Computed values

1. orthorhombic Al8Mo2TaTi (space group Imm2), neutral V_Al defect (next to 8 Al, 2 Mo, 1 Ta and 1 Ti), 36-atom cell: BLYP density of states N(E) averaged over approximately E_F ± 0.4 eV 0.581 states/eV per atom
2. cubic CrIrTi2 (space group Fm-3m): mBEEF density of states N(E) averaged over approximately E_F ± 0.2 eV 0.677 states/eV per atom, mean Fermi speed 3.639 10⁵ m/s, spin polarization near E_F -76.05 %, largest local magnetic moment (spin contribution) 1.681 μB
3. bandylite (BClCuH4O4), neutral V_B defect, 44-atom cell: DFT (r2SCAN) mean radial shift ⟨Δr⟩ of the defect's first neighbours (negative if inward) 0.114 Å, largest atomic shift in the host crystal 1.246 Å
4. güggenite (Cu2MgO3), N_O defect (5-fold site), 16.7% N: DFT (r2SCAN) density of states N(E) averaged over approximately E_F ± 0.4 eV 0.343 states/eV per atom
5. cubic GaS4Se4Ta4 (space group F-43m): PET-MAD-S 1.6 (machine-learned potential) atomic volume 21.3 Å³/atom
6. tetragonal Au5La4Y (101) (space group P4/mmm), 14.4 Å film: BEEF-vdW (remark: doubtful: it includes the strain energy of another functional's geometry) specific surface energy 1.07 J m⁻²
7. tetragonal Cl4Cs2I2Te (space group I4/mmm), neutral V_Cl defect, 36-atom cell: DFT (LDA) total magnetization of the cell 1 μB, largest local magnetic moment (spin contribution) 0.543 μB
8. monoclinic MoPdSe6Zr (space group Cm), neutral B_i defect, 27-atom cell: r2SCAN+rVV10 largest atomic shift in the host crystal 0.653 Å